Computed values

Sc$_2$MgSnC (P4/mmm, no. 123) by HSE06 -> calculated band gap with SOC 0.00 eV
BaCu5Ga2 (Immm) by r2SCAN -> number of electrons in occupied 5p states per Ba atom 5.9, occupied Ba 5p band center relative to the Fermi level -13.11 eV, number of electrons in occupied 3d states per Cu atom 9.8, occupied Cu 3d band center relative to the Fermi level -2.95 eV, number of electrons in occupied 4s states per Ga atom 1.5, occupied Ga 4s band center relative to the Fermi level -6.29 eV
V$_7$Al$_{45}$ (C2/m, no. 12) by r2SCAN -> DOS at the Fermi level 0.38 per eV per atom
RhF3 (R-3c) by r2SCAN -> ΔE$_{hull}$ 0.0 meV/atom, cohesive energy 3.83 eV atom⁻¹, crystallographic density D$_x$ 5.67 g/cm3
V3O7 (Pmmn) by r2SCAN+U+rVV10 -> elastic stiffness constant C$_{11}$ 277 GPa, elastic stiffness constant C$_{12}$ 64.4 GPa, elastic stiffness constant C$_{13}$ 68.2 GPa, elastic stiffness constant C$_{22}$ 198 GPa, elastic stiffness constant C$_{23}$ 49.0 GPa, elastic stiffness constant C$_{33}$ 50.4 GPa
Lu3Os4Si13 (Pm-3n) by r2SCAN -> ω$_p$ 1.93 eV, root-mean-square Fermi velocity 3.07 ×10⁵ m/s, product of electrical resistivity ρ and carrier mean free path λ 42.1 ×10⁻¹⁶ Ω m²
V$_2$WO$_8$ (Cm, no. 8) by r2SCAN -> cohesion energy calculated with SO coupling 5.99 eV atom⁻¹
Ca$_8$Bi$_5$Sb (I$\bar{4}$, no. 82) by r2SCAN+rVV10 -> mean atoms-in-molecules (AIM) charge on Ca 1.37 e, mean atoms-in-molecules (AIM) charge on Bi -1.80 e, mean atoms-in-molecules (AIM) charge on Sb -1.95 e
BaGe$_3$ (P6$_3$/mmc, no. 194) by r2SCAN -> rigidity modulus 18.9 GPa, modulus of elasticity in tension 48.4 GPa, Poisson ratio 0.28, crystallographic density D$_x$ 5.66 g/cm3, inverse volume compressibility 34.3 GPa, universal anisotropy index A^U 0.30
C$_{12}$H$_{15}$FN$_2$O$_4$ (C2, no. 5) by r2SCAN+rVV10 -> effective mass of electrons 12.00 m₀
CsLiRuCl6 (P312) by r2SCAN+rVV10 -> spontaneous magnetization 0.088 T
K2CrSnF6 (C2/m) by r2SCAN+U -> magnitude of the Cr spin magnetic moment with spin-orbit coupling 3.12 Bohr magnetons
Cs$_2$La$_2$ZrSe$_6$ (C2/m, no. 12) by r2SCAN+rVV10 -> mean atoms-in-molecules (AIM) charge on Cs 0.80 e, mean atoms-in-molecules (AIM) charge on La 1.84 e, mean atoms-in-molecules (AIM) charge on Zr 2.09 e, mean atoms-in-molecules (AIM) charge on Se -1.23 e
LaRh$_2$Ga$_9$ (P6/mmm, no. 191) by r2SCAN -> volume-normalised absorption cross-section of a small spherical particle in water over 400–700 nm 10 μm²/μm³, volume-normalised absorption cross-section of a small spherical particle in water over 700–1350 nm 2.4 μm²/μm³
MoFeRhPt (I$\bar{4}$m2, no. 119) by r2SCAN -> Mo magnetic moment -0.57 Bohr magnetons, Fe magnetic moment 3.06 Bohr magnetons, Rh magnetic moment 0.14 Bohr magnetons, Pt magnetic moment 0.06 Bohr magnetons
DyTmAg$_2$Te$_4$ (Cmm2, no. 35) by r2SCAN+rVV10 shifted to the HSE06 gap -> refractive index along the a axis at 589 nm 3.77, refractive index n along [010] at λ = 589 nm 3.77, refractive index n$_c$ at 589 nm 3.70
CeMnO$_4$ (I$\bar{4}$m2, no. 119) by r2SCAN+U -> Mn magnetic moment 2.79 Bohr magnetons
Hf$_3$Mn$_4$P$_4$ (Immm, no. 71) by r2SCAN -> mean atoms-in-molecules (AIM) charge on Hf 1.61 e, mean atoms-in-molecules (AIM) charge on Mn 0.35 e, mean atoms-in-molecules (AIM) charge on P -1.56 e
ScZrS (P4/nmm, no. 129) by r2SCAN -> average interband ε₂ between 800 and 2500 nm 27
CsH$_2$PO$_2$ (Pnma, no. 62) by r2SCAN -> minimum hydrogen–phosphorus bond distance d$_{min}$ 1.42 Å, minimum phosphorus–oxygen bond distance d$_{min}$ 1.50 Å, minimum cesium–oxygen bond distance d$_{min}$ 3.04 Å
SrTaRh$_2$ (P4/mmm, no. 123) by r2SCAN -> reflectivity at 450 nm 48 %, reflectivity at 550 nm 48 %, reflectivity at 633 nm 46 %, reflectivity at 650 nm 46 %
GaMoF$_6$ (R$\bar{3}$, no. 148) by r2SCAN+U -> spontaneous magnetization 0.34 T
C$_4$H$_9$Li$_2$MoNO$_9$ (C2/m, no. 12) by r2SCAN+U+rVV10 -> electron effective mass along c 11 m₀
Ba$_2$AlSbTe$_5$ (Cmc2$_1$, no. 36) by r2SCAN+rVV10 -> slope of E$_g$ versus pressure -13.7 meV/GPa, calculated bandgap volume deformation potential α$_V$ 0.46 eV, calculated logarithmic volume derivative of the minimum direct bandgap 0.30 eV, inverse volume compressibility 33.3 GPa
Hf$_2$SnP (P6$_3$/mmc, no. 194) by r2SCAN -> number of electrons in occupied 3p states per P atom 3.7, occupied P 3p band center relative to the Fermi level -4.63 eV
CoIn$_3$ (Pnma, no. 62) by r2SCAN -> net spin moment 0.00 μ_B/atom
Mg2In2Ga15 (R-3m) by r2SCAN -> volume-normalised absorption cross-section of a small spherical particle in water over 400–700 nm 5.1 μm²/μm³, volume-normalised absorption cross-section of a small spherical particle in water over 700–1350 nm 1.5 μm²/μm³
LaCuGaAl (R3m, no. 160) by r2SCAN -> volume-normalised absorption cross-section of a small spherical particle in water over 400–700 nm 16 μm²/μm³, volume-normalised absorption cross-section of a small spherical particle in water over 700–1350 nm 8.0 μm²/μm³
MgSnO3 (R3c) by r2SCAN -> elastic stiffness constant C$_{11}$ 314 GPa, elastic stiffness constant C$_{12}$ 120 GPa, elastic stiffness constant C$_{13}$ 106 GPa, elastic stiffness constant C$_{33}$ 287 GPa, elastic stiffness constant C$_{44}$ 102 GPa, elastic stiffness constant C$_{14}$ 2.5 GPa
Ag$_2$HgAuI$_6$ (P1, no. 1) by r2SCAN+rVV10 -> calculated band gap E$_g$ 0.28 eV
Cs$_2$SeBr$_4$ (I4/mmm, no. 139) by r2SCAN+rVV10 -> ΔE$_f$ -1.24 eV atom⁻¹
BaAl2GeSi (P3m1) by r2SCAN -> volume-normalised absorption cross-section of a small spherical particle in water over 400–700 nm 6.9 μm²/μm³, volume-normalised absorption cross-section of a small spherical particle in water over 700–1350 nm 3.0 μm²/μm³